With DFT-PBEsol, we obtain for neutral antisite Te on the Se sublattice (TeSe) in Mn3SeTe2 in P-3m1, no. 164 (24 atoms per supercell) a mean radial shift ⟨Δr⟩ of the defect's first neighbours (negative if inward) of 0.134 Å and a maximum host-atom displacement Δr_max of 0.134 Å.